Calculations on GdPd2SiGe (Cmcm, #63) with HISS yield a magnetic moment of 1.4 μB/atom.
With DFT-r2SCAN, we obtain for Cs4RbCuSb2 (10-10) (R-3m, #166) (d_slab = 9.1 Å) an electron work function of 1.4 eV.
Calculations on WCo5Al4 (P4/mmm, #123) with PET-OMat-S (machine-learned potential) yield a ΔHf of -0.5 eV atom⁻¹.
With DFT-HSE06, we obtain for half-Heusler ZrPdGe (F-43m, #216) a calculated band-gap energy of 0.9 eV.
With r²SCAN+D4, we obtain for ordered In0.8Al0.2As0.6Sb0.4 (010) (Cm, #8) (d_slab = 6.5 Å) a calculated band-gap energy of 0.7 eV.
Calculations on BaRuSbO6 (P312, #149) with DFT-PBEsol (remark: doubtful: the moment doesn't fit the electron count, so bands are partly filled on this k-mesh) yield an electronic density of states near the Fermi level (within about 0.4 eV) of 0.287 states/eV per atom, a spin polarization near the Fermi level of 64.48 % and a maximum atom-resolved spin moment of 1.858 μB.
With DFT-PBEsol, we obtain for MoPt3Cu2 (101) (P4/mmm, #123) (d_slab = 10.7 Å) (remark: doubtful: the cell, or its vacuum, may be too small for this result) an E_surf of 2.4 J/m².
With DFT-PBEsol, we obtain for a (11-20) thin film of Ag3Al (approx. thickness 9 Å, Mg instead of the outermost Ag) (remark: doubtful) an electronic density of states near the Fermi level (within about 0.2 eV) of 0.225 states/eV per atom.
Calculations on a W-for-Si substitution (site 2 of 2) in palladium silicide (P31m, #157) (1/9 substitution) with rMGGAC yield an electronic density of states near the Fermi level (within about 0.4 eV) of 0.228 states/eV per atom.
With HSE06+D3(BJ), we obtain for neutral Po on the Sc site in ScPoBr (Pmmn, #59) (24-atom host supercell) (remark: doubtful) a net spin magnetic moment per cell of 1 μB.
With DFT-PBEsol, we obtain for RuAg6IrPd (Imm2, #44) a ρ of 12.22 g/cm³, a ⟨dNN⟩ of 2.680 Å, a cell length a of 4.083 Å, a b-axis lattice constant of 8.464 Å, a lattice parameter c of 8.230 Å and an average distance from Pd to its 12 nearest neighbors of 2.831 Å.
With DFT-PBEsol, we obtain for a neutral Ba-on-Ca antisite in Ba9SrCa2 (P4/mmm) (24-atom cell) an electronic density of states near the Fermi level (within about 0.4 eV) of 1.391 states/eV per atom.
Calculations on Ag2AuSn4 (C2/m, #12) with DFT-r2SCAN yield an electronic density of states near the Fermi level (within about 0.4 eV) of 0.383 states/eV per atom.
With TM, we obtain for a (110) film of Nb2IrPd (about 8 Å thick, with Ta for the outermost Nb) an electronic density of states near the Fermi level (within about 0.2 eV) of 0.828 states/eV per atom.
With DFT-PBEsol, we obtain for AgAuCu2F12 (C2) a ΔHf of -1.2 eV atom⁻¹.
Calculations on Ti2Co2Pd (101) (P4/mbm, #127) (d_slab = 9.3 Å) with HSE12s yield a calculated band-gap energy of 0.0 eV.